Calculations on AuSn in Fm-3m, #225 with DFT-r2SCAN yield an intraband plasma frequency of 10.09 eV, a root-mean-square Fermi velocity of 14.4 ×10⁵ m/s and a figure of merit ρ<sub>0λ</sub> of 7.17 ×10⁻¹⁶ Ω m².
With r2SCAN+U, we obtain for KMn(CO<sub>3</sub>)(PO<sub>4</sub>) in P2<sub>1</sub>, #4 a density of states effective mass for electrons of 9.4 m0, a 300 K effective density of conduction-band states N<sub>C</sub> of 7.2e+20 cm^-3, an energy separation to the next conduction band of the same spin of 0.07 eV, a m<sub>h</sub>* of 3.5 m0, a density-of-states mass m<sub>d</sub>* for holes of 6.0 m0 and an effective valence band density of states (300 K) of 3.7e+20 cm^-3.
Calculations on LaAgSe<sub>2</sub> in P2<sub>1</sub>/c, #14 with r2SCAN+rVV10 yield an effective electron mass at 11° to the [101] direction of 0.25 m0, an effective mass of electrons along the crystallographic b axis of 0.35 m0 and an effective electron mass at 14° to the [10−1] direction of 0.86 m0.
Calculations on RbSb<sub>2</sub>Se<sub>4</sub> in P-1, #2 with r2SCAN+rVV10 yield a zz component of the Rb electric-field-gradient tensor in its principal axis system of -2.27 ×10²¹ V/m², a quadrupole asymmetry parameter for rubidium of 0.25, a magnitude of the Rb quadrupole coupling constant of 7.32 MHz and a highest pure quadrupole resonance frequency of rubidium of 3.70 MHz.